Crystal  Case  Functional  Remark  Result
(100) surface of Si0.5Ge0.5 in the 2×1 reconstruction with one Cl at each end of every dimer  etch step (*Ge)(*Si)SiCl2 + HCl(g) → (*Ge)SiCl3 + *SiH (HCl breaking the Si-Si back bond; once the site has reacted with 1 HCl), supercell cross-section 1.22 nm²  r2SCAN+rVV10  not checked against measurements; includes the strain of a crowded layer; one random arrangement of the alloy  pre-reaction adsorption energy (negative = favorable) -0.18 eV
clean MgO(100)  ligand transfer O* + TaF5 → O-TaF4* + F*, which hands F to a top Mg atom (originally bonded to 5 O), 1.41 nm^2 surface supercell  RPBE//r2SCAN+rVV10  not checked against measurements  pre-reaction adsorption energy, negative for a bound state -1.68 eV; E(product) − E(separated reactants) 0.45 eV
H-covered Si(001)-2×1  reaction SiCl4(g) + H* → SiCl3* + HCl(g) (exchange with a surface group; the two bonds swap partners) at a surface Si atom, 2.36 nm² cell  RPBE//r2SCAN+rVV10  not checked against measurements  adsorption energy prior to reaction, negative for binding 0.26 eV; E(separated products) − E(separated reactants) 0.82 eV; ΔE_rxn from the separated reactants to the adsorbed products, prior to desorption 0.85 eV; energy needed to release the adsorbed product into the gas phase -0.04 eV
hydroxylated monoclinic ZrO2(-111), with 2.3 terminal OH, 2.3 bridging OH and 2.3 H2O per nm²  reaction O-H* + Ti(OiPr)4 → O-Ti(OiPr)3* + iPrOH (first ligand exchange), 1.33 nm² cell  r2SCAN+rVV10  not checked against measurements  adsorption energy prior to reaction, negative for binding -2.65 eV; E(separated products) − E(separated reactants) -0.98 eV; reaction energy at the most stable site found, from separated reactants to separated products -2.24 eV; ΔE_rxn from the separated reactants to the adsorbed products, prior to desorption -1.96 eV; energy needed to release the adsorbed product into the gas phase 0.98 eV